Calculated properties

crystal & space group & case & functional & E$_{f}$ [eV/atom] \\
\hline
Au$_{3}$SbSe$_{4}$ & No. 12 & ISPIN = 1 & r²SCAN+rVV10 & -0.10 \\